Simulation summary

When trigonal TaRe₃S₅Te₃ (P3m1) is calculated with HSE06+D3(BJ), the density of states N(E) averaged over approximately EF ± 0.4 eV is 0.539 states/eV per atom. We ran r²SCAN on orthorhombic strontium titanium cobalt oxide (Sr₄TiCoO₈) (Cmmm) and found that its total magnetic moment per atom is 0.07 μB per atom. When rhombohedral B₅AlN₄As₂ (R3) is calculated with HSE, the calculated E_gap is 2.74 eV. We ran r²SCAN on tetragonal Hf₃Fe₂Ni intermetallic (P4/mmm) and found that its density of states N(E) averaged over approximately EF ± 0.4 eV is 0.694 states/eV per atom. When orthorhombic MnNiSn intermetallic (Cmcm) is calculated with r²SCAN, the mean atomic volume is 15.2 A^3/atom. We ran GGA-PBEsol on tetragonal CoPt₅Zn₄ intermetallic (P4/mmm) ((001) in-plane biaxial strain of +0.5%) and found that its density of states N(E) averaged over approximately EF ± 0.2 eV is 0.446 states/eV per atom, its spin polarization around the Fermi energy is -43.21 %, its largest local spin magnetic moment μ_spin is 1.999 μB, its energy relative to the unstrained structure is 0.510 meV/atom and its average in-plane normal stress (+ tensile, − compressive) is 1.123 GPa. When monoclinic magnesium manganese oxide (MgMnO₂) (P2₁/m) (+0.75% shear, axes [100] and [010]) is calculated with GGA-PBEsol, the total magnetic moment per atom is 0.00 μB per atom. We ran SevenNet-0+D3(BJ) (machine-learned potential) on monoclinic ordered Cu₃VS₂Te₀.₅Se₁.₅ (Cm) ((001) in-plane biaxial strain of -0.5%) and found that its mean atomic volume is 20.0 A^3/atom. When tetragonal ordered InAs₀.₈₇₅Sb₀.₁₂₅ (P4̄m2) ((001) biaxial strain, ε∥ = +3.6%, ε⊥ = 0) is calculated with GGA-PBEsol, the energy relative to the unstrained structure is 25.02 meV/atom and the average in-plane normal stress (+ tensile, − compressive) is 3.572 GPa. We ran SOGGA on orthorhombic silver tin antimonide (Ag₁₂Sn₃Sb) (Fmm2) (remark: doubtful: it includes the strain energy of another functional's geometry) and found that its formation energy from the elements is -0.07 eV atom⁻¹. When tetragonal TiFe₂CoNi intermetallic (P4mm) is calculated with r²SCAN (remark: doubtful: it includes the strain energy of another functional's geometry), the formation energy from the elements is -0.10 eV atom⁻¹. When Pd3Si4 (C2/m) is calculated with SevenNet-l3i5 (machine-learned potential) (remark: without LO-TO splitting), the highest phonon wavenumber at q = 0 (without LO–TO splitting) is 372 cm-1. When Ni2In-type Mn2Sn (P63/mmc) (no spin) is calculated with vdW-DF-C09, the density of states N(E) averaged over approximately EF ± 0.4 eV is 2.208 states/eV per atom. When orthorhombic Fe₃Ir₃Co₈ intermetallic (Cmmm) (uniaxial [010] strain of +1.5%) is calculated with r²SCAN, the total magnetic moment per atom is 1.85 μB per atom. We ran r²SCAN+D3(BJ) on monoclinic tantalum platinum selenide (TaPtSe₄) (C2/c) and found that its calculated E_gap is 0.00 eV. When monoclinic H₂TeAsF₅ (P2₁) is calculated with rev-vdW-DF2 (remark: doubtful: the cells may differ in a second way, such as a distortion that only some of them made, so their differences needn't come from the stated change), the mean atomic volume is 15.7 A^3/atom.